Simulation summary

## Mn₄VNb₅ in P4/mmm, tetragonal
DFT-r2SCAN results
mean Bader charge (Nb): 0.56 e
mean Bader charge (V): 0.19 e
mean Bader charge (Mn): -0.74 e